Calculated properties

[ωB97M-V//ωB97X-D3(BJ)] gas-phase dissociative ionization e⁻ + TiF4(SMe2) → TiF3(SMe2)⁺ + F + 2 e⁻ (remark: not checked against measurements): thermochemical threshold energy at 0 K = 12.39 eV
[PBEsol on HSE06 geometries] HfZrO₄ (Pc), C–vacancy defect pair (C_O–V_O), polar orthorhombic phase, Hf and Zr in alternate (001) planes, charge +3, spin 1/2, on the O site with 1 Hf and 2 Zr at a mean 2.11 Å and the O site with 2 Hf and 1 Zr at a mean 2.11 Å, about C1 symmetry: net spin on all the C atoms = 0.61 electrons, net spin on all the Hf atoms = 0.07 electrons, net spin on all the O atoms = 0.24 electrons, net spin on all the Zr atoms = 0.08 electrons
[LAK on r2SCAN geometries] non-crystalline In–Ga–Zn oxide with [In]:[Ga]:[Zn] = 1:3:6, Zn atom (with a share of the trapped electrons; neighbours O at 1.92, 2.17 and 2.19 Å; nearest metal Ga at 2.45 Å; 1.56 Å from the defect) at an O vacancy (charge 0; the missing O was bonded to 1 Ga and 2 Zn; nearest metals Zn at 1.6 Å, Ga at 1.6 Å, Zn at 2.2 Å, Zn at 2.6 Å and Ga at 3.3 Å) (remark: such values missed their lab check; a learned potential made the glass): quadrupole coupling C_Q of ⁶⁷Zn = -28.6 MHz, field-gradient asymmetry η = 0.83
[ωB97M-V/SMD//B3LYP-D4] solution reaction HF + Ti(OH)₃(OSi(OH)₃) → Si(OH)₄ + TiF(OH)₃ (solvent: water), undissociated molecules at 1 mol/L in pure water, no explicit solvent (remark: checked against only a few measurements; the continuum hydrates HF too weakly): Gibbs energy of reaction at 25 °C = -45.2 kJ/mol, electronic energy of reaction = -29.1 kJ/mol
[PBEsol+SOC + Landauer transport] Ta-terminated NaCl-type TaN(111)/fcc Ir(111) heterostructure, listed from the bottom up, matched at 3:4 surface cells, strained by up to 0.5%, each crystal's close-packed rows turned from the last one's by 30° (remark: the same calculation in r2SCAN missed its lab check on sharp joins of pure metals; an idealized interface): specific resistance = 0.971 fΩ m², mean electron reflection probability (incident from the lower TaN) = 59.4 %, mean electron reflection probability (incident from the upper Ir) = 65.1 %, Landauer conductance per area = 0.6412 ×10¹⁵ S/m²
[rev-vdW-DF2] Ru(GeCl₃)₂(CO)₄ in the solid state, molecular crystal, space group P21, 4 formula units per primitive cell: mean Ru-C bond length = 1.963 Å, mean Ru-Ge bond length = 2.539 Å, shortest intermolecular Cl-Cl contact = 3.39 Å, shortest intermolecular Cl-C contact = 3.39 Å, shortest intermolecular O-O contact = 2.92 Å, shortest intermolecular Ru-Cl contact = 4.13 Å
[r2SCAN+rVV10] a-Al₂SiO₅, reaction Al-O + H2O → Al-OH + H-O of one molecule with one Al-O bond, at one 1.81 Å bond picked as typical, with the attacked Al bonded to 4 O, and the leaving O to 3 Al at angles of 110° and 115° to the bond, with the molecule beside it, before it reacts (remark: a learned potential made the glass; other bonds change too): Bader charge of the attacked Al = 2.49 e, Bader charge of the leaving O = -1.66 e, Bader charge of the molecule's O = -1.39 e, Bader charge of the transferred H = 0.66 e
[ωB97X-D3(BJ)] activated complex through which SiBr₄ and Zn(C₂H₅)₂ exchange ligands in the gas phase to form SiBr₃CH₂CH₃ and Zn(C₂H₅)Br, singlet path: Si-Br distance (breaking bond) = 2.26 Å, Si-Br Mayer bond order (breaking bond) = 1.03, Zn-C distance (breaking bond) = 2.05 Å, Zn-C Mayer bond order (breaking bond) = 0.65, Si-C distance (forming bond) = 2.51 Å, Si-C Mayer bond order (forming bond) = 0.40